Simulation summary

r²SCAN+rVV10 run on asymmetric-dimer Si0.5Ge0.5(100)-p(2×2) dosed from the pristine state to 3.3 adsorbed H per nm², in-plane supercell area: 1.23 nm2 (remark: from a provisional projection; one random arrangement of the alloy) finished: mean back-bond ICOHP before the modification step for surface silicon that takes up 1 added H (only bonds to germanium and silicon that remain intact) = -5.57 eV, ICOHP_avg of unbroken back bonds to Ge and Si (modified surface, surface Si bonded to 1 added H) = -5.29 eV